First-principles data

DFT-HSE06 run on diamond-cubic germanium in Fd-3m, Cu(Ge), at the measured lattice, charge 0, spin 1/2, about Cs symmetry, nucleus: Ge with 4 Ge at 2.45 to 2.48 Å, 3.95 Å from the atom with the most spin, mean of 2 alike (remark: probably depends on the cell's size; sensitive to the k-mesh; the isotropic part lacks core polarization) finished: isotropic ⁷³Ge hyperfine constant = -3.04 MHz, anisotropic ⁷³Ge hyperfine coupling constant b (A∥ = a + 2b) = -1.12 MHz
PBEsol on HSE06 geometries run on rutile GeO2 in P42/mnm, Ni on Ge's site, charge -1, spin 1/2, about D2h symmetry, nucleus: Ge with 6 O at 1.85 to 1.92 Å, 2.84 Å from the atom with the most spin, mean of 2 alike (remark: the isotropic part lacks core polarization) finished: isotropic ⁷³Ge hyperfine constant = 1.96 MHz, anisotropic ⁷³Ge hyperfine coupling constant b (A∥ = a + 2b) = -0.11 MHz
r2SCAN on HSE06 geometries run on zinc-blende SiGe in F-43m, B on Si's site next to interstitial F, an ordered alloy, charge -1, spin 1/2, about C3v symmetry, nucleus: Ge with 4 Si at 2.39 to 2.40 Å, 3.32 Å from the atom with the most spin, mean of 3 alike (remark: this charge is never the stable one; probably depends on the cell's size; the isotropic part lacks core polarization) finished: isotropic ⁷³Ge hyperfine constant = -16.4 MHz, anisotropic ⁷³Ge hyperfine coupling constant b (A∥ = a + 2b) = 0.40 MHz